Computed values

HSE06 run on Ga₃AlN₃P (R3m, #160), -1% (0001) biaxial strain finished: calculated minimum direct energy gap = 0.903 eV
PBEsol run on Ti₂P (P6̄2m, #189) finished: density of states N(E) averaged over approximately EF ± 0.2 eV = 1.036 states/eV per atom
HSEsol run on GdSnN (P4/nmm, #129), under an applied pressure of 0.5 GPa finished: calculated band gap Eg = 0.00 eV
HSE12 run on Co₄Hf₃Ga (Im3̄m, #229) finished: magnetic moment = 0.42 μ_B/atom